Simulation summary

| crystal | space group | system | method | remark | result |
|---|---|---|---|---|---|
| quartz (O₂Si) | P3₂21 | magnesium–sodium defect pair (Mg_Si–Naᵢ), in its lowest form at each charge | HSEsol | the supercell may bias an open shell's anisotropy; depends on the cell's size; not checked against measurements | P_min (q = 0), lowest principal value of the elastic dipole tensor Pij (P > 0 for expansion) -2.6 eV; middle principal value of the elastic dipole tensor Pij at q = 0 (positive = expands the crystal) 7.5 eV; elastic dipole tensor, max. principal value (q = 0, > 0 for expansion) 15.8 eV |
| monoclinic HfO2 | P21/c | Mg on Hf's site next to Y on Hf's site, in its lowest form at each charge | HSE06 | the supercell may bias an open shell's anisotropy; not checked against measurements | P_min (q = 0), lowest principal value of the elastic dipole tensor Pij (P > 0 for expansion) 3.9 eV; middle principal value of the elastic dipole tensor Pij at q = 0 (positive = expands the crystal) 6.6 eV; elastic dipole tensor, max. principal value (q = 0, > 0 for expansion) 14.1 eV |
| 4H-CSi | - | boron–chlorine defect pair (B_C–Cl_C), in its lowest form at each charge | r2SCAN | not checked against measurements | minimum principal component of the elastic dipole tensor, charge state +1, Fermi level at the valence band maximum (positive for expansion) 20.0 eV; elastic dipole P_mid (intermediate eigenvalue, positive for outward expansion of the crystal), charge +1, EF = VBM 24.0 eV; P_max(q = +1, EF = E_VBM), largest eigenvalue of the elastic dipole tensor (positive = expansion) 24.7 eV |
| zinc-blende AsGa | F-43m | osmium-for-gallium substitution (Os_Ga), in its lowest form at each charge | HSE06 | the spin is unsure | minimum principal component of the elastic dipole tensor, charge state -1, Fermi level at the valence band maximum (positive for expansion) -4.5 eV; elastic dipole P_mid (intermediate eigenvalue, positive for outward expansion of the crystal), charge -1, EF = VBM 1.2 eV; P_max(q = -1, EF = E_VBM), largest eigenvalue of the elastic dipole tensor (positive = expansion) 1.2 eV |
| rock-salt MgO | - | nitrogen–nitrogen defect pair (N_O–N_O), in its lowest form at each charge | DD-r²SCAN | the supercell may bias an open shell's anisotropy; not checked against measurements | minimum principal component of the elastic dipole tensor, charge state +2, Fermi level at the valence band maximum (positive for expansion) 6.7 eV; elastic dipole P_mid (intermediate eigenvalue, positive for outward expansion of the crystal), charge +2, EF = VBM 12.7 eV; P_max(q = +2, EF = E_VBM), largest eigenvalue of the elastic dipole tensor (positive = expansion) 28.1 eV |
| c-BN | - | beryllium–vacancy defect pair (Be_B–V_B), in its lowest form at each charge | HSE06 | the spin is unsure; not checked against measurements | P_min (q = 0), lowest principal value of the elastic dipole tensor Pij (P > 0 for expansion) 6.7 eV; middle principal value of the elastic dipole tensor Pij at q = 0 (positive = expands the crystal) 14.8 eV; elastic dipole tensor, max. principal value (q = 0, > 0 for expansion) 15.1 eV |
| beta-Si3N4 | P63/m | C on Si's site next to Ti on Si's site, in its lowest form at each charge | r2SCAN | the supercell may bias an open shell's anisotropy; not checked against measurements | minimum principal component of the elastic dipole tensor, charge state -1, Fermi level at the valence band maximum (positive for expansion) -3.0 eV; elastic dipole P_mid (intermediate eigenvalue, positive for outward expansion of the crystal), charge -1, EF = VBM -1.6 eV; P_max(q = -1, EF = E_VBM), largest eigenvalue of the elastic dipole tensor (positive = expansion) 16.7 eV |
| monoclinic ZrO2 | P21/c | N on O's site next to Y on Zr's site, in its lowest form at each charge | DD-r²SCAN | the supercell may bias an open shell's anisotropy; not checked against measurements | minimum principal component of the elastic dipole tensor, charge state +3, Fermi level at the valence band maximum (positive for expansion) 10.3 eV; elastic dipole P_mid (intermediate eigenvalue, positive for outward expansion of the crystal), charge +3, EF = VBM 12.7 eV; P_max(q = +3, EF = E_VBM), largest eigenvalue of the elastic dipole tensor (positive = expansion) 21.6 eV |
| wurtzite GaN | - | germanium–nitrogen defect pair (Ge_Ga–Nᵢ), in its lowest form at each charge | DD-r²SCAN | not checked against measurements | minimum principal component of the elastic dipole tensor, charge state +1, Fermi level at the valence band maximum (positive for expansion) 8.5 eV; elastic dipole P_mid (intermediate eigenvalue, positive for outward expansion of the crystal), charge +1, EF = VBM 13.3 eV; P_max(q = +1, EF = E_VBM), largest eigenvalue of the elastic dipole tensor (positive = expansion) 21.8 eV |
| alpha-Al2O3 | R-3c | Pt on Al's site, in its lowest form at each charge | HSE06 | the supercell may bias an open shell's anisotropy; not checked against measurements | minimum principal component of the elastic dipole tensor, charge state -1, Fermi level at the valence band maximum (positive for expansion) 13.3 eV; elastic dipole P_mid (intermediate eigenvalue, positive for outward expansion of the crystal), charge -1, EF = VBM 23.8 eV; P_max(q = -1, EF = E_VBM), largest eigenvalue of the elastic dipole tensor (positive = expansion) 23.8 eV |
| β-Ga₂O₃ | C2/m | cadmium-for-gallium substitution (Cd_Ga), in its lowest form at each charge | DD-r²SCAN | not checked against measurements | minimum principal component of the elastic dipole tensor, charge state -1, Fermi level at the valence band maximum (positive for expansion) 11.8 eV; elastic dipole P_mid (intermediate eigenvalue, positive for outward expansion of the crystal), charge -1, EF = VBM 13.6 eV; P_max(q = -1, EF = E_VBM), largest eigenvalue of the elastic dipole tensor (positive = expansion) 16.9 eV |
| wurtzite AlN | - | oxygen–zirconium defect pair (O_N–Zr_Al), in its lowest form at each charge | r2SCAN | not checked against measurements | minimum principal component of the elastic dipole tensor, charge state -1, Fermi level at the valence band maximum (positive for expansion) 9.4 eV; elastic dipole P_mid (intermediate eigenvalue, positive for outward expansion of the crystal), charge -1, EF = VBM 22.0 eV; P_max(q = -1, EF = E_VBM), largest eigenvalue of the elastic dipole tensor (positive = expansion) 23.2 eV |
| cubic O₃Y₂ | - | calcium–zirconium defect pair (Ca_Y–Zr_Y), in its lowest form at each charge | HSE06 | not checked against measurements | P_min (q = 0), lowest principal value of the elastic dipole tensor Pij (P > 0 for expansion) -6.2 eV; middle principal value of the elastic dipole tensor Pij at q = 0 (positive = expands the crystal) -4.8 eV; elastic dipole tensor, max. principal value (q = 0, > 0 for expansion) -3.3 eV |
| diamond cubic Si | Fd-3m | Pt on Si's site next to interstitial Li, in its lowest form at each charge | r2SCAN | the spin is unsure | minimum principal component of the elastic dipole tensor, charge state +1, Fermi level at the valence band maximum (positive for expansion) -2.9 eV; elastic dipole P_mid (intermediate eigenvalue, positive for outward expansion of the crystal), charge +1, EF = VBM -1.9 eV; P_max(q = +1, EF = E_VBM), largest eigenvalue of the elastic dipole tensor (positive = expansion) 12.3 eV |
| sinoite (N₂OSi₂) | - | carbon–nitrogen defect pair (C_N–N_O), in its lowest form at each charge | HSE06 | the supercell may bias an open shell's anisotropy; not checked against measurements | minimum principal component of the elastic dipole tensor, charge state +1, Fermi level at the valence band maximum (positive for expansion) -20.4 eV; elastic dipole P_mid (intermediate eigenvalue, positive for outward expansion of the crystal), charge +1, EF = VBM -0.6 eV; P_max(q = +1, EF = E_VBM), largest eigenvalue of the elastic dipole tensor (positive = expansion) 9.7 eV |
| HfZrO4 | Pc | La on Hf's site next to Y on Hf's site, an ordered alloy, in its lowest form at each charge | r2SCAN | not checked against measurements | P_min (q = 0), lowest principal value of the elastic dipole tensor Pij (P > 0 for expansion) 23.8 eV; middle principal value of the elastic dipole tensor Pij at q = 0 (positive = expands the crystal) 27.1 eV; elastic dipole tensor, max. principal value (q = 0, > 0 for expansion) 31.4 eV |
| Cu₂O | Pn-3m | chlorine–nitrogen defect pair (Cl_O–N_O), in its lowest form at each charge | DD-r²SCAN | not checked against measurements | P_min (q = 0), lowest principal value of the elastic dipole tensor Pij (P > 0 for expansion) 8.7 eV; middle principal value of the elastic dipole tensor Pij at q = 0 (positive = expands the crystal) 9.8 eV; elastic dipole tensor, max. principal value (q = 0, > 0 for expansion) 10.6 eV |
| quartz-type GeO₂ | - | yttrium–yttrium defect pair (Y_Ge–Y_Ge), in its lowest form at each charge | r2SCAN | depends on the cell's size; not checked against measurements | P_min (q = 0), lowest principal value of the elastic dipole tensor Pij (P > 0 for expansion) -0.4 eV; middle principal value of the elastic dipole tensor Pij at q = 0 (positive = expands the crystal) 6.0 eV; elastic dipole tensor, max. principal value (q = 0, > 0 for expansion) 10.8 eV |
| zinc-blende InP | - | interstitial tin (Snᵢ), in the lowest form on its migration path | HSE06 | a rival form or path lies close; the same calculation in r2SCAN missed its lab check | P_min (q = 0), lowest principal value of the elastic dipole tensor Pij (P > 0 for expansion) 6.9 eV; middle principal value of the elastic dipole tensor Pij at q = 0 (positive = expands the crystal) 15.7 eV; elastic dipole tensor, max. principal value (q = 0, > 0 for expansion) 23.2 eV |